Relaxed structures from a DFT study of Zn at the Σ9 (221)[1-10] symmetric tilt grain boundary in fcc Rh

They can include metastable forms and reference structures, such as a clean host or a free molecule. Learned potentials proposed many of the starting structures, and made any amorphous part.

A periodic cell (Rh151Zn), relaxed in r2SCAN with the first 24 atoms held:
152
Lattice="5.3749 8.0623 0 -5.3749 8.0623 0 0 0 24.6096" pbc="T T T"
Rh 0.672 2.05 0.546
Rh -2.016 10.112 0.546
Rh 0.672 10.112 0.546
Rh 3.359 10.112 0.546
Rh -0.672 4.211 1.101
Rh 2.016 4.21 1.101
Rh -0.672 12.273 1.101
Rh 2.016 12.273 1.101
Rh -2.016 6.545 1.684
Rh 0.672 6.545 1.684
Rh 3.359 6.545 1.684
Rh 0.672 14.607 1.684
Rh -0.672 2.514 22.925
Rh -3.359 10.576 22.925
Rh -0.672 10.576 22.925
Rh 2.016 10.576 22.925
Rh -4.703 8.241 23.508
Rh -2.016 8.241 23.508
Rh 0.672 8.241 23.508
Rh 3.359 8.241 23.508
Rh -3.359 6.081 24.064
Rh -0.672 6.081 24.064
Rh 2.016 6.081 24.064
Rh -0.672 14.143 24.064
Rh -3.36 8.731 2.364
Rh -0.673 8.729 2.364
Rh 2.014 8.731 2.364
Rh 4.702 8.73 2.365
Rh 0.671 2.921 3.012
Rh -2.015 10.983 3.012
Rh 0.67 10.983 3.012
Rh 3.359 10.983 3.012
Rh -3.36 5.168 3.608
Rh -0.672 5.167 3.61
Rh 2.015 5.168 3.607
Rh -0.672 13.229 3.617
Rh -4.703 7.391 4.244
Rh -2.018 7.391 4.246
Rh 0.671 7.391 4.246
Rh 3.357 7.391 4.244
Rh -0.673 1.569 4.904
Rh -3.36 9.632 4.899
Rh -0.673 9.63 4.904
Rh 2.014 9.632 4.9
Rh -2.015 3.831 5.517
Rh 0.672 3.831 5.517
Rh -2.019 11.886 5.524
Rh 0.676 11.887 5.523
Rh -0.672 14.106 6.143
Rh -3.362 6.053 6.153
Rh -0.672 6.052 6.152
Rh 2.018 6.052 6.153
Rh -4.708 8.27 6.788
Rh -2.018 8.272 6.786
Rh 0.673 8.272 6.786
Rh 3.362 8.271 6.788
Rh -0.672 2.468 7.401
Rh -3.357 10.534 7.394
Rh -0.672 10.533 7.405
Rh 2.014 10.535 7.394
Rh -2.014 4.712 8.057
Rh 0.672 4.712 8.058
Rh -2.015 12.776 8.061
Rh 0.673 12.775 8.061
Rh -3.365 6.939 8.7
Rh -0.672 6.935 8.699
Rh 2.02 6.939 8.701
Rh -0.672 14.998 8.697
Rh 0.673 1.13 9.284
Rh -2.017 9.181 9.293
Rh 0.674 9.181 9.293
Rh 3.358 9.192 9.284
Rh -0.672 3.364 9.94
Rh 2.019 3.37 9.939
Rh -0.672 11.435 9.937
Rh 2.012 11.433 9.939
Rh -2.021 5.552 10.621
Rh 0.675 5.552 10.62
Rh 3.351 5.563 10.626
Rh 0.678 13.625 10.627
Rh -3.356 7.89 11.207
Rh -0.671 7.896 11.214
Rh 2.013 7.889 11.208
Zn 4.703 7.888 11.2
Rh 0.649 1.987 11.76
Rh -2.022 10.052 11.753
Rh 0.676 10.053 11.753
Rh 3.38 10.051 11.76
Rh -0.675 6.009 12.849
Rh -0.676 14.049 12.835
Rh -3.36 6.006 12.852
Rh 2.009 6.004 12.852
Rh -2.016 3.858 13.415
Rh 0.667 3.857 13.414
Rh -2.026 11.903 13.413
Rh 0.678 11.904 13.412
Rh -0.676 1.531 14.006
Rh -3.367 9.576 13.978
Rh -0.675 9.575 13.977
Rh 2.016 9.576 13.978
Rh -4.71 7.394 14.659
Rh -2.02 7.394 14.667
Rh 0.673 7.394 14.667
Rh 3.362 7.393 14.659
Rh -3.367 5.144 15.324
Rh -0.673 5.142 15.312
Rh 2.02 5.144 15.324
Rh -0.673 13.2 15.316
Rh 0.673 2.896 15.921
Rh -2.017 10.952 15.917
Rh 0.67 10.953 15.917
Rh 3.355 10.959 15.92
Rh -3.361 8.73 16.547
Rh -0.673 8.731 16.547
Rh 2.015 8.731 16.547
Rh 4.702 8.732 16.548
Rh -2.015 6.492 17.207
Rh 0.67 6.492 17.207
Rh 3.359 6.495 17.208
Rh 0.67 14.557 17.208
Rh -0.675 4.233 17.824
Rh 2.013 4.232 17.824
Rh -0.674 12.293 17.82
Rh 2.012 12.295 17.823
Rh 0.67 2.014 18.457
Rh -2.018 10.075 18.456
Rh 0.671 10.075 18.456
Rh 3.357 10.076 18.457
Rh -3.36 7.858 19.092
Rh -0.672 7.858 19.09
Rh 2.016 7.858 19.091
Rh 4.703 7.858 19.091
Rh -2.018 5.598 19.704
Rh 0.67 5.597 19.704
Rh 3.358 5.598 19.704
Rh 0.668 13.66 19.704
Rh -0.674 3.358 20.365
Rh 2.013 3.358 20.365
Rh -0.674 11.42 20.363
Rh 2.013 11.421 20.365
Rh 0.67 1.135 20.998
Rh -2.017 9.197 20.998
Rh 0.67 9.196 20.997
Rh 3.358 9.197 20.998
Rh -3.361 6.949 21.595
Rh -0.673 6.949 21.595
Rh 2.014 6.949 21.595
Rh -0.673 15.012 21.597
Rh -2.018 4.699 22.244
Rh 0.671 4.7 22.244
Rh -2.017 12.762 22.244
Rh 0.67 12.761 22.244

A periodic cell (Rh151Zn), relaxed in r2SCAN with the first 24 atoms held:
152
Lattice="5.3749 8.0623 0 -5.3749 8.0623 0 0 0 24.6096" pbc="T T T"
Rh 0.672 2.05 0.546
Rh -2.016 10.112 0.546
Rh 0.672 10.112 0.546
Rh 3.359 10.112 0.546
Rh -0.672 4.211 1.101
Rh 2.016 4.21 1.101
Rh -0.672 12.273 1.101
Rh 2.016 12.273 1.101
Rh -2.016 6.545 1.684
Rh 0.672 6.545 1.684
Rh 3.359 6.545 1.684
Rh 0.672 14.607 1.684
Rh -0.672 2.514 22.925
Rh -3.359 10.576 22.925
Rh -0.672 10.576 22.925
Rh 2.016 10.576 22.925
Rh -4.703 8.241 23.508
Rh -2.016 8.241 23.508
Rh 0.672 8.241 23.508
Rh 3.359 8.241 23.508
Rh -3.359 6.081 24.064
Rh -0.672 6.081 24.064
Rh 2.016 6.081 24.064
Rh -0.672 14.143 24.064
Rh -3.361 8.73 2.367
Rh -0.672 8.73 2.366
Rh 2.014 8.729 2.364
Rh 4.702 8.73 2.364
Rh 0.67 2.92 3.013
Rh -2.017 10.982 3.015
Rh 0.671 10.982 3.012
Rh 3.358 10.982 3.013
Rh -3.359 5.169 3.61
Rh -0.674 5.169 3.61
Rh 2.016 5.166 3.609
Rh -0.674 13.229 3.609
Rh -4.706 7.389 4.248
Rh 0.67 7.39 4.248
Rh 3.357 7.391 4.245
Rh -2.018 7.393 4.258
Rh -0.673 1.568 4.904
Rh -3.361 9.632 4.906
Rh -0.674 9.632 4.906
Rh 2.013 9.631 4.904
Rh -2.016 3.827 5.518
Rh 0.672 3.828 5.515
Rh -2.016 11.888 5.525
Rh 0.67 11.89 5.516
Rh -3.365 6.044 6.159
Rh -0.668 6.044 6.159
Rh 2.016 6.05 6.151
Rh -0.675 14.112 6.151
Rh -4.706 8.27 6.789
Rh -2.018 8.267 6.785
Rh 0.67 8.27 6.788
Rh 3.357 8.27 6.785
Rh -0.672 2.467 7.4
Rh -3.359 10.531 7.41
Rh -0.674 10.531 7.41
Rh 2.014 10.529 7.401
Rh -2.016 4.711 8.058
Rh 0.67 4.709 8.053
Rh -2.017 12.767 8.067
Rh 0.672 12.772 8.052
Rh -3.36 6.932 8.704
Rh -0.674 6.932 8.703
Rh 2.015 6.928 8.698
Rh -0.675 14.99 8.699
Rh 0.678 1.117 9.298
Rh -2.018 9.17 9.291
Rh 0.662 9.18 9.298
Rh 3.358 9.18 9.29
Rh -0.672 3.372 9.932
Rh 2.013 11.434 9.933
Rh 2.003 3.369 9.952
Rh -0.663 11.433 9.951
Rh 3.357 5.543 10.637
Rh -2.018 5.561 10.624
Rh 0.671 5.554 10.622
Rh 0.669 13.617 10.623
Rh -3.375 7.893 11.208
Rh -0.66 7.891 11.205
Rh 2.017 7.892 11.205
Rh 4.698 7.891 11.204
Zn -2.018 10.044 11.747
Rh 0.65 1.989 11.753
Rh 0.686 10.052 11.753
Rh 3.356 10.057 11.756
Rh -3.361 6.014 12.851
Rh -0.678 6.014 12.85
Rh 2.004 6.029 12.855
Rh -0.669 14.091 12.855
Rh -2.018 3.858 13.41
Rh 0.667 3.858 13.407
Rh -2.018 11.938 13.384
Rh 0.672 11.92 13.407
Rh -0.674 1.517 13.985
Rh -3.36 9.585 13.967
Rh -0.682 9.585 13.966
Rh 2.008 9.578 13.984
Rh -4.703 7.4 14.667
Rh -2.018 7.403 14.662
Rh 0.667 7.401 14.667
Rh 3.356 7.4 14.672
Rh -3.359 5.147 15.317
Rh -0.675 5.147 15.316
Rh 2.013 5.148 15.316
Rh -0.671 13.211 15.317
Rh 0.669 2.898 15.913
Rh -2.017 10.957 15.881
Rh 0.67 10.959 15.912
Rh 3.357 10.959 15.915
Rh -3.361 8.739 16.546
Rh -0.674 8.738 16.547
Rh 2.013 8.738 16.549
Rh 4.702 8.737 16.549
Rh -2.017 6.498 17.204
Rh 0.673 6.493 17.204
Rh 3.358 6.495 17.208
Rh 0.668 14.556 17.204
Rh -0.675 4.234 17.82
Rh 2.014 4.233 17.819
Rh -0.677 12.295 17.819
Rh 2.011 12.296 17.82
Rh -2.018 10.082 18.45
Rh 0.671 2.017 18.456
Rh 0.668 10.079 18.456
Rh 3.357 10.078 18.456
Rh -3.36 7.862 19.086
Rh -0.673 7.861 19.086
Rh 2.015 7.861 19.09
Rh 4.702 7.861 19.09
Rh -2.018 5.599 19.699
Rh 0.669 5.599 19.702
Rh 3.357 5.599 19.702
Rh 0.669 13.662 19.702
Rh -0.675 3.36 20.363
Rh 2.013 3.36 20.363
Rh -0.675 11.422 20.363
Rh 2.012 11.422 20.364
Rh 0.67 1.135 20.997
Rh -2.017 9.199 20.996
Rh 0.67 9.197 20.997
Rh 3.358 9.197 20.996
Rh 2.013 6.95 21.595
Rh -3.362 6.95 21.593
Rh -0.674 6.95 21.593
Rh -0.673 15.012 21.595
Rh -2.017 4.701 22.242
Rh 0.67 4.7 22.244
Rh -2.017 12.762 22.244
Rh 0.67 12.762 22.244

A periodic cell (Rh151Zn), relaxed in r2SCAN with the first 24 atoms held:
152
Lattice="5.3749 8.0623 0 -5.3749 8.0623 0 0 0 24.6096" pbc="T T T"
Rh 0.672 2.05 0.546
Rh -2.016 10.112 0.546
Rh 0.672 10.112 0.546
Rh 3.359 10.112 0.546
Rh -0.672 4.211 1.101
Rh 2.016 4.21 1.101
Rh -0.672 12.273 1.101
Rh 2.016 12.273 1.101
Rh -2.016 6.545 1.684
Rh 0.672 6.545 1.684
Rh 3.359 6.545 1.684
Rh 0.672 14.607 1.684
Rh -0.672 2.514 22.925
Rh -3.359 10.576 22.925
Rh -0.672 10.576 22.925
Rh 2.016 10.576 22.925
Rh -4.703 8.241 23.508
Rh -2.016 8.241 23.508
Rh 0.672 8.241 23.508
Rh 3.359 8.241 23.508
Rh -3.359 6.081 24.064
Rh -0.672 6.081 24.064
Rh 2.016 6.081 24.064
Rh -0.672 14.143 24.064
Rh -3.361 8.727 2.36
Rh -0.673 8.727 2.363
Rh 2.016 8.727 2.36
Rh 4.702 8.728 2.364
Rh 0.671 2.92 3.011
Rh -2.021 10.976 3.016
Rh 0.677 10.976 3.015
Rh 3.36 10.983 3.011
Rh -3.361 5.167 3.611
Rh -0.672 5.166 3.609
Rh 2.016 5.167 3.611
Rh -0.672 13.227 3.603
Rh -4.705 7.391 4.247
Rh -2.017 7.389 4.247
Rh 0.671 7.389 4.247
Rh 3.358 7.391 4.246
Rh -0.673 1.564 4.903
Rh -3.358 9.631 4.896
Rh -0.673 9.632 4.905
Rh 2.012 9.631 4.896
Rh -2.017 3.825 5.52
Rh 0.674 3.825 5.52
Rh -2.012 11.891 5.52
Rh 0.67 11.891 5.519
Rh -0.672 6.046 6.154
Rh 2.023 6.05 6.157
Rh -3.369 6.051 6.157
Rh -0.672 14.118 6.152
Rh -4.7 8.274 6.788
Rh -2.018 8.267 6.785
Rh 0.672 8.267 6.785
Rh 3.354 8.274 6.788
Rh -0.672 2.454 7.404
Rh -3.36 10.519 7.398
Rh -0.672 10.53 7.402
Rh 2.017 10.52 7.398
Rh -2.019 4.701 8.058
Rh 0.675 4.7 8.059
Rh -2.015 12.773 8.055
Rh 0.671 12.772 8.055
Rh -3.347 6.925 8.7
Rh -0.672 6.927 8.697
Rh 2.003 6.925 8.7
Zn -0.672 14.98 8.738
Rh 0.674 1.108 9.292
Rh -2.017 9.179 9.289
Rh 0.675 9.178 9.288
Rh 3.358 9.172 9.293
Rh -0.672 3.366 9.934
Rh 2.018 3.369 9.938
Rh -0.672 11.438 9.935
Rh 2.013 11.431 9.938
Rh -2.017 5.544 10.626
Rh 0.671 5.543 10.627
Rh 3.36 5.539 10.633
Rh 0.67 13.603 10.631
Rh -3.364 7.89 11.198
Rh -0.672 7.889 11.198
Rh 2.021 7.89 11.198
Rh 4.703 7.898 11.225
Rh 0.67 1.993 11.755
Rh -2.017 10.048 11.755
Rh 0.67 10.049 11.755
Rh 3.358 10.056 11.756
Rh -0.675 14.081 12.845
Rh -3.361 6.024 12.852
Rh -0.674 6.022 12.852
Rh 2.011 6.024 12.853
Rh -2.017 3.863 13.403
Rh 0.67 3.863 13.402
Rh -2.017 11.923 13.399
Rh 0.671 11.922 13.4
Rh -0.676 1.522 13.983
Rh -3.363 9.583 13.984
Rh -0.676 9.583 13.982
Rh 2.011 9.583 13.983
Rh -4.705 7.401 14.67
Rh -2.018 7.4 14.669
Rh 0.671 7.4 14.67
Rh 3.358 7.401 14.67
Rh -3.361 5.148 15.316
Rh -0.673 5.148 15.317
Rh 2.015 5.148 15.316
Rh -0.673 13.211 15.312
Rh 0.67 2.9 15.913
Rh -2.017 10.963 15.913
Rh 0.67 10.963 15.913
Rh 3.358 10.963 15.913
Rh -3.359 8.74 16.548
Rh -0.672 8.739 16.548
Rh 2.014 8.74 16.549
Rh 4.702 8.739 16.55
Rh -2.016 6.498 17.208
Rh 0.671 6.498 17.209
Rh 3.359 6.498 17.208
Rh 0.671 14.561 17.208
Rh -0.675 4.237 17.822
Rh 2.012 4.237 17.821
Rh -0.675 12.3 17.819
Rh 2.013 12.299 17.821
Rh 0.671 2.019 18.456
Rh -2.018 10.082 18.455
Rh 0.671 10.081 18.456
Rh 3.358 10.081 18.456
Rh -3.359 7.862 19.09
Rh -0.672 7.862 19.09
Rh 2.015 7.862 19.09
Rh 4.703 7.862 19.09
Rh -2.018 5.601 19.704
Rh 0.67 5.601 19.703
Rh 3.357 5.601 19.703
Rh 0.669 13.663 19.703
Rh -0.674 3.361 20.365
Rh 2.013 3.361 20.364
Rh -0.674 11.424 20.363
Rh 2.013 11.423 20.364
Rh 0.671 1.136 20.997
Rh -2.017 9.199 20.997
Rh 0.67 9.199 20.997
Rh 3.358 9.199 20.997
Rh -3.361 6.95 21.595
Rh -0.673 6.951 21.596
Rh 2.014 6.95 21.595
Rh -0.673 15.014 21.596
Rh -2.017 4.701 22.244
Rh 0.671 4.701 22.244
Rh -2.017 12.763 22.245
Rh 0.67 12.763 22.245

A periodic cell (Rh151Zn), relaxed in r2SCAN with the first 24 atoms held:
152
Lattice="5.3749 8.0623 0 -5.3749 8.0623 0 0 0 24.6096" pbc="T T T"
Rh 0.672 2.05 0.546
Rh -2.016 10.112 0.546
Rh 0.672 10.112 0.546
Rh 3.359 10.112 0.546
Rh -0.672 4.211 1.101
Rh 2.016 4.21 1.101
Rh -0.672 12.273 1.101
Rh 2.016 12.273 1.101
Rh -2.016 6.545 1.684
Rh 0.672 6.545 1.684
Rh 3.359 6.545 1.684
Rh 0.672 14.607 1.684
Rh -0.672 2.514 22.925
Rh -3.359 10.576 22.925
Rh -0.672 10.576 22.925
Rh 2.016 10.576 22.925
Rh -4.703 8.241 23.508
Rh -2.016 8.241 23.508
Rh 0.672 8.241 23.508
Rh 3.359 8.241 23.508
Rh -3.359 6.081 24.064
Rh -0.672 6.081 24.064
Rh 2.016 6.081 24.064
Rh -0.672 14.143 24.064
Rh -3.361 8.728 2.366
Rh -0.673 8.73 2.376
Rh 2.015 8.728 2.365
Rh 4.702 8.729 2.364
Rh 0.671 2.918 3.013
Rh -2.017 10.981 3.011
Rh 0.671 10.982 3.011
Rh 3.358 10.981 3.013
Rh -3.362 5.163 3.607
Rh -0.673 5.164 3.608
Rh 2.016 5.164 3.607
Rh -0.673 13.225 3.614
Rh -4.707 7.388 4.246
Rh 3.359 7.389 4.246
Rh -2.024 7.381 4.25
Rh 0.676 7.381 4.25
Rh -0.673 1.566 4.903
Rh -3.359 9.63 4.904
Rh -0.673 9.622 4.891
Rh 2.013 9.631 4.904
Rh -2.016 3.826 5.52
Rh 0.673 3.825 5.52
Rh -2.013 11.886 5.523
Rh 0.67 11.886 5.524
Rh 2.016 6.044 6.15
Rh -3.36 6.044 6.15
Rh -0.672 6.048 6.152
Rh -0.673 14.104 6.154
Rh -4.704 8.264 6.785
Rh -2.015 8.268 6.786
Rh 0.669 8.268 6.786
Rh 3.357 8.265 6.786
Rh -0.672 2.46 7.402
Rh -3.356 10.527 7.405
Rh -0.673 10.524 7.402
Rh 2.011 10.527 7.406
Rh -2.014 4.706 8.056
Rh 0.671 4.706 8.056
Rh -2.018 12.761 8.071
Rh 0.674 12.762 8.07
Rh -3.36 6.922 8.692
Rh -0.673 6.925 8.697
Rh 2.014 6.923 8.692
Rh -0.673 14.979 8.698
Rh 0.673 1.104 9.294
Rh -2.015 9.182 9.286
Rh 0.67 9.182 9.287
Rh 3.357 9.167 9.294
Rh -0.672 3.362 9.942
Rh 1.984 3.358 9.938
Rh 2.046 11.422 9.937
Zn -0.673 11.441 9.993
Rh -2.021 5.546 10.622
Rh 0.678 5.546 10.623
Rh 3.36 5.563 10.622
Rh 0.669 13.625 10.62
Rh -3.357 7.882 11.196
Rh -0.672 7.895 11.195
Rh 2.012 7.882 11.197
Rh 4.702 7.889 11.206
Rh 0.676 1.978 11.763
Rh -2.017 10.028 11.761
Rh 0.67 10.031 11.76
Rh 3.352 10.043 11.762
Rh -0.674 6.022 12.845
Rh -0.674 14.08 12.85
Rh -3.36 6.017 12.852
Rh 2.012 6.018 12.853
Rh -2.016 3.862 13.396
Rh 0.671 3.861 13.396
Rh -2.016 11.923 13.4
Rh 0.671 11.923 13.402
Rh -0.676 1.524 13.99
Rh -3.358 9.591 13.992
Rh -0.675 9.584 13.982
Rh 2.008 9.591 13.991
Rh -4.705 7.4 14.667
Rh -2.017 7.402 14.668
Rh 0.671 7.401 14.668
Rh 3.359 7.4 14.668
Rh -0.672 5.15 15.313
Rh -3.358 5.151 15.318
Rh 2.014 5.151 15.318
Rh -0.672 13.212 15.315
Rh 0.672 2.902 15.912
Rh -2.016 10.967 15.915
Rh 0.67 10.967 15.915
Rh 3.357 10.963 15.912
Rh -3.36 8.74 16.547
Rh -0.672 8.74 16.547
Rh 2.016 8.74 16.547
Rh 4.703 8.739 16.547
Rh -2.015 6.499 17.207
Rh 0.671 6.499 17.208
Rh 3.359 6.499 17.209
Rh 0.672 14.561 17.209
Rh -0.675 4.238 17.819
Rh 2.013 4.238 17.822
Rh -0.674 12.301 17.822
Rh 2.014 12.3 17.822
Rh 0.671 2.019 18.455
Rh -2.016 10.082 18.456
Rh 0.671 10.082 18.456
Rh 3.358 10.082 18.455
Rh -3.359 7.863 19.09
Rh -0.672 7.863 19.088
Rh 2.016 7.863 19.09
Rh 4.703 7.863 19.089
Rh -2.017 5.602 19.703
Rh 0.67 5.601 19.703
Rh 3.357 5.602 19.704
Rh 0.67 13.664 19.704
Rh -0.674 3.362 20.363
Rh 2.014 3.362 20.364
Rh -0.674 11.424 20.364
Rh 2.014 11.424 20.364
Rh 0.671 1.137 20.997
Rh -2.017 9.199 20.997
Rh 0.671 9.199 20.997
Rh 3.358 9.199 20.997
Rh -3.361 6.951 21.596
Rh -0.673 6.952 21.595
Rh 2.014 6.951 21.596
Rh -0.673 15.013 21.596
Rh -2.017 4.7 22.244
Rh 0.67 4.7 22.244
Rh -2.017 12.763 22.244
Rh 0.67 12.763 22.244

A periodic cell (Rh151Zn), relaxed in r2SCAN with the first 24 atoms held:
152
Lattice="5.3749 8.0623 0 -5.3749 8.0623 0 0 0 24.6096" pbc="T T T"
Rh 0.672 2.05 0.546
Rh -2.016 10.112 0.546
Rh 0.672 10.112 0.546
Rh 3.359 10.112 0.546
Rh -0.672 4.211 1.101
Rh 2.016 4.21 1.101
Rh -0.672 12.273 1.101
Rh 2.016 12.273 1.101
Rh -2.016 6.545 1.684
Rh 0.672 6.545 1.684
Rh 3.359 6.545 1.684
Rh 0.672 14.607 1.684
Rh -0.672 2.514 22.925
Rh -3.359 10.576 22.925
Rh -0.672 10.576 22.925
Rh 2.016 10.576 22.925
Rh -4.703 8.241 23.508
Rh -2.016 8.241 23.508
Rh 0.672 8.241 23.508
Rh 3.359 8.241 23.508
Rh -3.359 6.081 24.064
Rh -0.672 6.081 24.064
Rh 2.016 6.081 24.064
Rh -0.672 14.143 24.064
Rh -3.362 8.73 2.363
Rh -0.673 8.73 2.363
Rh 2.014 8.73 2.366
Rh 4.702 8.729 2.366
Rh 0.67 2.92 3.01
Rh -2.017 10.982 3.015
Rh 0.671 10.982 3.01
Rh 3.358 10.981 3.012
Rh -3.363 5.164 3.614
Rh -0.67 5.164 3.613
Rh 2.016 5.17 3.608
Rh -0.674 13.233 3.608
Rh -4.704 7.395 4.25
Rh -2.018 7.389 4.236
Rh 0.668 7.395 4.249
Rh 3.357 7.393 4.248
Rh -0.673 1.57 4.906
Rh -3.359 9.637 4.904
Rh -0.675 9.636 4.905
Rh 2.013 9.633 4.906
Rh -2.016 3.833 5.521
Rh 0.666 3.835 5.509
Rh -2.016 11.896 5.516
Rh 0.677 11.898 5.509
Rh -3.358 6.054 6.155
Rh -0.675 6.054 6.155
Rh 2.012 6.053 6.155
Rh -0.672 14.115 6.155
Rh -4.697 8.276 6.792
Rh -2.019 8.274 6.78
Rh 0.66 8.276 6.792
Rh 3.357 8.273 6.79
Rh -0.671 2.469 7.402
Rh -3.366 10.545 7.399
Rh -0.666 10.544 7.399
Rh 2.014 10.531 7.402
Rh -2.017 4.711 8.059
Rh 0.672 4.705 8.053
Rh -2.017 12.766 8.059
Rh 0.669 12.767 8.052
Rh -3.361 6.937 8.701
Rh -0.675 6.935 8.7
Rh 2.009 6.931 8.703
Rh -0.67 14.993 8.703
Zn -2.016 9.186 9.241
Rh 0.67 1.115 9.296
Rh 0.671 9.178 9.296
Rh 3.358 9.18 9.295
Rh -0.67 3.374 9.934
Rh 2.012 3.368 9.943
Rh -0.671 11.431 9.942
Rh 2.011 11.437 9.934
Rh -2.018 5.563 10.617
Rh 0.672 5.557 10.623
Rh 3.357 5.555 10.622
Rh 0.668 13.62 10.622
Rh -3.347 7.898 11.205
Rh -0.687 7.898 11.206
Rh 2.015 7.892 11.213
Rh 4.7 7.892 11.212
Rh -2.018 10.049 11.725
Rh 0.671 1.986 11.755
Rh 0.667 10.049 11.755
Rh 3.356 10.054 11.755
Rh -3.367 6.013 12.847
Rh -0.672 6.012 12.847
Rh 2.014 6.011 12.85
Rh -0.678 14.073 12.85
Rh -2.017 3.868 13.396
Rh 0.674 3.851 13.409
Rh -2.017 11.906 13.412
Rh 0.666 11.914 13.409
Rh -0.677 1.518 13.98
Rh -3.362 9.577 13.983
Rh -0.679 9.576 13.983
Rh 2.012 9.579 13.979
Rh -4.707 7.393 14.669
Rh -2.018 7.392 14.665
Rh 0.672 7.394 14.669
Rh 3.357 7.395 14.666
Rh -3.362 5.144 15.316
Rh -0.671 5.144 15.316
Rh 2.016 5.144 15.318
Rh -0.675 13.206 15.319
Rh 0.669 2.896 15.914
Rh -2.017 10.955 15.911
Rh 0.671 10.957 15.914
Rh 3.357 10.959 15.911
Rh -3.361 8.734 16.547
Rh -0.673 8.734 16.547
Rh 2.015 8.735 16.546
Rh 4.702 8.735 16.546
Rh -2.017 6.495 17.207
Rh 0.671 6.495 17.208
Rh 3.358 6.495 17.208
Rh 0.671 14.557 17.209
Rh -0.675 4.234 17.821
Rh 2.013 4.233 17.822
Rh -0.675 12.295 17.822
Rh 2.012 12.296 17.821
Rh 0.67 2.015 18.456
Rh -2.017 10.077 18.456
Rh 0.671 10.078 18.456
Rh 3.357 10.078 18.454
Rh -3.36 7.859 19.09
Rh -0.672 7.859 19.09
Rh 2.015 7.86 19.089
Rh 4.703 7.86 19.089
Rh -2.018 5.599 19.703
Rh 0.67 5.598 19.703
Rh 3.357 5.598 19.703
Rh 0.669 13.66 19.703
Rh -0.674 3.359 20.364
Rh 2.013 3.359 20.364
Rh -0.675 11.421 20.364
Rh 2.013 11.421 20.364
Rh 0.67 1.135 20.997
Rh -2.017 9.197 20.997
Rh 0.671 9.197 20.997
Rh 3.358 9.197 20.997
Rh -3.361 6.95 21.595
Rh -0.673 6.95 21.596
Rh 2.014 6.949 21.595
Rh -0.674 15.012 21.596
Rh -2.017 4.7 22.244
Rh 0.67 4.699 22.244
Rh -2.017 12.762 22.244
Rh 0.67 12.762 22.244
